DFT results

Formula, Symmetry, Method, Result
C6N4S2Cl2, P21/c, r2SCAN+rVV10, field gradient Vzz (S) 18.5 ×10²¹ V/m²; field gradient's asymmetry (S) 0.26; quadrupole coupling size (S) 31.0 MHz; highest NQR line (S) 15.7 MHz; field gradient Vzz (Cl) 37.0 ×10²¹ V/m²; field gradient's asymmetry (Cl) 0.18
Cs₂ThO₃, C2/m, r2SCAN meta-GGA, field gradient Vzz (Th) 12.6 ×10²¹ V/m²; field gradient's asymmetry (Th) 0.22; quadrupole coupling size (Th) 951 MHz; highest NQR line (Th) 282 MHz
KYGeS4, P21, r2SCAN+rVV10, field gradient Vzz (Ge) -2.88 ×10²¹ V/m²; field gradient's asymmetry (Ge) 0.77; quadrupole coupling size (Ge) 13.7 MHz; highest NQR line (Ge) 2.17 MHz
Sr2MgPt4Ga3, P-4m2, r2SCAN meta-GGA, field gradient Vzz (Sr) 2.36 ×10²¹ V/m²; field gradient's asymmetry (Sr) 0.71; quadrupole coupling size (Sr) 17.4 MHz; highest NQR line (Sr) 2.78 MHz; field gradient Vzz (Mg) 0.38 ×10²¹ V/m²; field gradient's asymmetry (Mg) 0.00
La₃AuSiS₇, P6₃, r2SCAN meta-GGA, field gradient Vzz (La) -7.82 ×10²¹ V/m²; field gradient's asymmetry (La) 0.92; quadrupole coupling size (La) 39.0 MHz; highest NQR line (La) 7.58 MHz; field gradient Vzz (Si) -0.95 ×10²¹ V/m²; field gradient's asymmetry (Si) 0.00
C₂H₉CoNO₇P₂, P1̄, r2SCAN+U+rVV10, field gradient Vzz (N) -0.50 ×10²¹ V/m²; field gradient's asymmetry (N) 0.37; quadrupole coupling size (N) 0.247 MHz; highest NQR line (N) 0.208 MHz; field gradient Vzz (Co) 8.94 ×10²¹ V/m²; field gradient's asymmetry (Co) 0.65
RhPt₃In₂, Pmc2₁, r2SCAN meta-GGA, field gradient Vzz (Rh) -3.81 ×10²¹ V/m²; field gradient's asymmetry (Rh) 0.29
B2Cl4, Pbca, r2SCAN+rVV10, field gradient Vzz (B) 3.36 ×10²¹ V/m²; field gradient's asymmetry (B) 0.71; quadrupole coupling size (B) 3.30 MHz; highest NQR line (B) 1.78 MHz
ordered Rb₀.₅Na₀.₅TlI₂, P2/m, r2SCAN+rVV10, field gradient Vzz (Rb) -1.04 ×10²¹ V/m²; field gradient's asymmetry (Rb) 0.05; quadrupole coupling size (Rb) 3.34 MHz; highest NQR line (Rb) 1.67 MHz; field gradient Vzz (Na) 0.086 ×10²¹ V/m²; field gradient's asymmetry (Na) 0.52
TiSnO₄, I4₁md, r2SCAN meta-GGA, field gradient Vzz (Ti) -2.70 ×10²¹ V/m²; field gradient's asymmetry (Ti) 0.27; quadrupole coupling size (Ti) 16.1 MHz; highest NQR line (Ti) 3.43 MHz; field gradient Vzz (Sn) 5.92 ×10²¹ V/m²; field gradient's asymmetry (Sn) 0.18
KAu₂O₄, I4₁/a, r2SCAN meta-GGA, field gradient Vzz (K) 0.22 ×10²¹ V/m²; field gradient's asymmetry (K) 0.00; quadrupole coupling size (K) 0.324 MHz; highest NQR line (K) 0.162 MHz; field gradient Vzz (O) 11.1 ×10²¹ V/m²; field gradient's asymmetry (O) 0.60
K₃Na₃MgBr₈, R3̄m, r2SCAN+rVV10, field gradient Vzz (K) -1.43 ×10²¹ V/m²; field gradient's asymmetry (K) 0.27; quadrupole coupling size (K) 2.08 MHz; highest NQR line (K) 1.05 MHz; field gradient Vzz (Na) 0.28 ×10²¹ V/m²; field gradient's asymmetry (Na) 0.33
CuMg₂Nb₂O₈, C2/c, r2SCAN+U, field gradient Vzz (Cu) 22.3 ×10²¹ V/m²; field gradient's asymmetry (Cu) 0.00; quadrupole coupling size (Cu) 119 MHz; highest NQR line (Cu) 59.3 MHz; field gradient Vzz (Mg) 1.39 ×10²¹ V/m²; field gradient's asymmetry (Mg) 0.47
CuCoCrF₆, P3̄1c, r2SCAN+U, field gradient Vzz (F) -8.41 ×10²¹ V/m²; field gradient's asymmetry (F) 0.52
TlNiO₃ perovskite, P2₁/c, r2SCAN+U, field gradient Vzz (Tl) -15.1 ×10²¹ V/m²; field gradient's asymmetry (Tl) 0.34
In₂(CN₂)₃, R3̄c, r2SCAN meta-GGA, field gradient Vzz (In) 0.16 ×10²¹ V/m²; field gradient's asymmetry (In) 0.00; quadrupole coupling size (In) 2.99 MHz; highest NQR line (In) 0.498 MHz; field gradient Vzz (C) -4.04 ×10²¹ V/m²; field gradient's asymmetry (C) 0.22
Cs₂CdZrS₄, Fddd, r2SCAN+rVV10, field gradient Vzz (Zr) 1.82 ×10²¹ V/m²; field gradient's asymmetry (Zr) 0.54; quadrupole coupling size (Zr) 7.74 MHz; highest NQR line (Zr) 2.21 MHz; field gradient Vzz (S) 7.04 ×10²¹ V/m²; field gradient's asymmetry (S) 0.19
Lu₅Ga₃, P6₃/mcm, r2SCAN meta-GGA, field gradient Vzz (Ga) 8.84 ×10²¹ V/m²; field gradient's asymmetry (Ga) 0.20; quadrupole coupling size (Ga) 36.6 MHz; highest NQR line (Ga) 18.4 MHz
LaPoBr, Pnma, r2SCAN+rVV10, field gradient Vzz (La) 1.28 ×10²¹ V/m²; field gradient's asymmetry (La) 0.15; quadrupole coupling size (La) 6.39 MHz; highest NQR line (La) 1.37 MHz; field gradient Vzz (Po) -16.6 ×10²¹ V/m²; field gradient's asymmetry (Po) 0.16
DyMgSn, I4/mmm, r2SCAN meta-GGA, field gradient Vzz (Mg) 0.47 ×10²¹ V/m²; field gradient's asymmetry (Mg) 0.30; quadrupole coupling size (Mg) 2.25 MHz; highest NQR line (Mg) 0.664 MHz; field gradient Vzz (Sn) 6.57 ×10²¹ V/m²; field gradient's asymmetry (Sn) 0.00
KWO₂F₃, Imma, r2SCAN meta-GGA, field gradient Vzz (O) 5.54 ×10²¹ V/m²; field gradient's asymmetry (O) 0.08; quadrupole coupling size (O) 3.43 MHz; highest NQR line (O) 1.03 MHz
Sc5W2C7, Cmmm, r2SCAN meta-GGA, field gradient Vzz (W) -42.5 ×10²¹ V/m²; field gradient's asymmetry (W) 0.50
KGd(CO₃)F₂, Fddd, r2SCAN meta-GGA, field gradient Vzz (K) -1.93 ×10²¹ V/m²; field gradient's asymmetry (K) 0.50; quadrupole coupling size (K) 2.81 MHz; highest NQR line (K) 1.46 MHz; field gradient Vzz (Gd) -10.1 ×10²¹ V/m²; field gradient's asymmetry (Gd) 0.95
ZrCu₂Al₄, P2₁/m, r2SCAN meta-GGA, field gradient Vzz (Zr) 5.01 ×10²¹ V/m²; field gradient's asymmetry (Zr) 0.52; quadrupole coupling size (Zr) 21.3 MHz; highest NQR line (Zr) 6.11 MHz